Computed values

* YNi3Si3 (yttrium nickel silicide) [I4/mmm], neutral point defect V_{Ni} (5-fold site), 28-atom host supercell: r²SCAN mean outward shift of the defect site's first shell of neighbours -0.005 Å, largest shift of a host atom 0.045 Å
* ordered Ba0.25Ca0.75Pd2 [P3m1], neutral point defect Ca_{Pd} (site 1 of 4), 36-atom host supercell: r²SCAN mean outward shift of the defect site's first shell of neighbours 0.031 Å, largest shift of a host atom 0.151 Å
* Sn3TeSe3 [P2_1/m], neutral point defect Se_{Sn} (next to 4 Se and 2 Te), 28-atom host supercell: r²SCAN mean outward shift of the defect site's first shell of neighbours 0.027 Å, largest shift of a host atom 0.249 Å
* In3Ga3Al2P8 [Pm], neutral In-on-Al antisite (site 2 of 2), 32-atom cell: r²SCAN mean outward shift of the defect site's first shell of neighbours 0.126 Å, largest shift of a host atom 0.141 Å